{"formula": "gaseous CuO", "case": "name: copper monoxide", "xc": "G0W0@ωB97X-D3(BJ)//ωB97X-D3(BJ)", "remark": "not checked against measurements", "binding energy of occupied level 1 (counted from the highest, with levels of like energy grouped) [eV]": 9.3, "binding energy of occupied level 2 (counted from the highest, with levels of like energy grouped) [eV]": 9.5, "binding energy of occupied level 3 (counted from the highest, with levels of like energy grouped) [eV]": 9.9, "binding energy of occupied level 4 (counted from the highest, with levels of like energy grouped) [eV]": 10.0, "binding energy of occupied level 5 (counted from the highest, with levels of like energy grouped) [eV]": 10.8, "binding energy of occupied level 6 (counted from the highest, with levels of like energy grouped) [eV]": 11.2}